A Cl atom (bonded to Si; Cl-Si 2.23 Å) of intact adsorbed Si2Cl6 on bare Ge(100), with buckled dimers (p(2×2)) (coverage 0.78 per nm²) was studied in r2SCAN+rVV10 (remark: at best metastable, as a reacted form is lower), where its height above the adsorbate-free surface's top heavy atom equals 0.9 Å.
A Xe atom (no bond to the surface) of reacted XeF2 (split into Xe (with no bond to the surface) and 2 × F (on Si)) on Si(111), with one Cl on each top Si atom (coverage 0.87 per nm²) was studied in r2SCAN+rVV10 (remark: other products may be lower), where its height above the adsorbate-free surface's top heavy atom equals 3.3 Å.